Task: estimate the DFT (r2SCAN) result for Sc6MnGa5 (space group Immm).
Answer: lattice constant a 4.683 Å, lattice constant b 6.588 Å, lattice constant c 14.00 Å, density 5.177 g/cm³, mean distance to the nearest neighbour 2.808 Å and shortest distance between two atoms 2.781 Å

Q: What does PET-OMat-S (machine-learned potential) give for RuTa₂Sc (space group Immm)?
A: The shear modulus (Hill average) is 74.25 GPa, the Young's modulus (Hill average) is 193.3 GPa, the Poisson's ratio (Hill average) is 0.302, the longitudinal speed of sound in a polycrystal is 4.678 km/s, the transverse speed of sound in a polycrystal is 2.493 km/s and the elastic Debye temperature is 318.5 K.

Task: estimate the DFT-PBEsol result for an Ag₅Pt₃(110) slab (space group P4/mmm) (film thickness 4.0 Å) (remark: doubtful).
Answer: density of states within about 0.2 eV of the Fermi level 0.951 states/eV per atom

Task: estimate the DFT-PBEsol result for a K2NiF4-type CrSr₂O₄(001) slab (film thickness 6.3 Å).
Answer: surface energy 0.66 J/m²

Task: estimate the rVV10 result for a sheet of Hf2TaS3Te3 (space group Cm) (1 layer) (remark: doubtful).
Answer: work function 4.75 eV

Task: estimate the DFT (r2SCAN) result for Sn₅NiY₃ (space group P6̄2m).
Answer: density of states within about 0.2 eV of the Fermi level 0.555 states/eV per atom

Task: estimate the HISS result for the (100) surface of beta-PtO2 (space group Pnnm) (8.9 Å film).
Answer: ionization potential 7.98 eV

Task: estimate the SevenNet-0 (machine-learned potential) result for Vac_Cu[0] in AuCuF₅ (space group C2/c) (28-site supercell, all Δμ = 0 relative to the elemental phases) (remark: doubtful: it includes the strain energy of another functional's geometry).
Answer: defect formation energy 3.46 eV